Computed values

Mo4RuSi3 in #140
functional: r2SCAN
volume: 14.0 Å³ per atom